Calculated properties

r²SCAN+D3(BJ)-ATM predicts that S-site P (next to 1 Cu and 3 Sc) in yttrium scandium copper sulfide (YSc$_4$CuS$_8$) in R3m, rhombohedral (sublattice concentration 1/16) has a substitution energy of 2.94 eV.

BEEF-vdW gives Al-site Pb in Au$_5$Ag$_4$Al intermetallic in P4/mmm, tetragonal (sublattice concentration 1/4) (remark: doubtful: it includes the strain energy of another functional's geometry) a substitution energy of 2.19 eV.

r²SCAN-L predicts that Hf-site Zr in Hf$_2$Cr$_3$Mn intermetallic in R$\bar{3}$m, rhombohedral (sublattice concentration 1/8) (remark: doubtful: it includes the strain energy of another functional's geometry) has a substitution energy of 0.24 eV.

optB88-vdW gives Ga-site Si in Sc$_4$RuCu$_2$Ga intermetallic in R$\bar{3}$m, rhombohedral (sublattice concentration 1/4) (remark: doubtful: it includes the strain energy of another functional's geometry) a substitution energy of -0.15 eV.

DFT (PBEsol) predicts that S substituting for Te in Na3TeF in Pm-3m (1 in 8) has a substitution energy of -0.08 eV.

r2SCAN meta-GGA predicts that Pb substituting for Mo in wolframite-type MgMoO4 in P2/c (1 in 4) has a substitution energy of 8.91 eV.

DFT (PBEsol) predicts that Hf-site Sn (15-fold site) in hafnium selenide (Hf$_3$Se) in Cmcm, orthorhombic (sublattice concentration 1/18) (remark: doubtful) has a substitution energy of 0.75 eV.

r²SCAN+rVV10 gives Ta substituting for Ge in chalcopyrite ZnGeAs2 in I-42d (1 in 8) a substitution energy of 1.17 eV.

rev-vdW-DF2 predicts that Au-site Ag in gold nickel antimonide (AuNiSb) in F$\bar{4}$3m, cubic (sublattice concentration 1/8) (remark: doubtful: it includes the strain energy of another functional's geometry) has a substitution energy of 0.14 eV.

HSE06 hybrid DFT predicts that Zr-site Sc (6-fold site) in zirconium iron antimonide (Zr$_{10}$FeSb$_5$) in C2, monoclinic (sublattice concentration 1/20) (remark: doubtful: it includes the strain energy of another functional's geometry) has a substitution energy of -0.09 eV.

DFT (PBEsol) predicts that Ni-site Au in calcium yttrium nickel silicide (CaYNi$_4$Si$_4$) in Cmmm, orthorhombic (sublattice concentration 1/12) has a substitution energy of 0.68 eV.

HSE06 hybrid DFT predicts that Ga substituting for Si in beta-ZrSi in Cmcm (1 in 12) has a substitution energy of 0.34 eV.

SevenNet-0 (machine-learned potential) predicts that F-site Cl in palladium lead fluoride (PdPbF$_6$) in R$\bar{3}$, rhombohedral (sublattice concentration 1/24) has a substitution energy of 1.50 eV.

HSE06 hybrid DFT gives B-site C (site 3 of 4) in iron cobalt nickel boride (FeCo$_2$NiB$_4$) in Pm, monoclinic (sublattice concentration 1/16) a substitution energy of 2.44 eV.

DFT (PBEsol) predicts that Se-site Bi (BiSe) (site 2 of 2) in Pb3SSeTe in No. 156 (1 out of 6) (remark: doubtful) has a substitution energy of 1.94 eV.

DFT (PBEsol) predicts that Mn substituting for Ta in C14 TaCo2 in P63/mmc (1 in 12) has a substitution energy of 0.70 eV.

r²SCAN+SOC gives Ga substituting for Al in Cu7Al in Fm-3m (1 in 4) a substitution energy of 0.30 eV.

rev-vdW-DF2 predicts that Ba-site Sr in barium silicide (BaSi$_2$) in P4$_3$32, cubic (sublattice concentration 1/16) (remark: doubtful: it includes the strain energy of another functional's geometry) has a substitution energy of 0.05 eV.

r2SCAN meta-GGA gives In substituting for Si in Co2HfSi2 in I4/mmm (1 in 10) a substitution energy of 3.16 eV.

rVV10 gives Se-site Te (site 2 of 5) in titanium tin selenide (Ti$_2$Sn$_3$Se$_{10}$) in P$\bar{1}$, triclinic (sublattice concentration 1/20) a substitution energy of 0.40 eV.

HSE06 hybrid DFT gives Pt-site Fe in Y$_2$Pt$_2$Sn intermetallic in P4/mbm, tetragonal (sublattice concentration 1/12) (remark: doubtful) a substitution energy of 2.70 eV.

optB86b-vdW gives Al-site Nb in silver aluminum oxide (AgAlO$_2$) in P6$_3$/mmc, hexagonal (sublattice concentration 1/8) (remark: doubtful: it includes the strain energy of another functional's geometry) a substitution energy of 3.86 eV.

MS-PBEl gives Ge-site Pb (next to 1 S) in SnGe$_3$S$_2$Te$_2$ in Pm, monoclinic (sublattice concentration 1/12) (remark: doubtful: it includes the strain energy of another functional's geometry) a substitution energy of -0.48 eV.

HSE06 hybrid DFT gives Ti-site Sn in beta-Al$_2$TiO$_5$ (sublattice concentration 1/6) a substitution energy of 5.22 eV.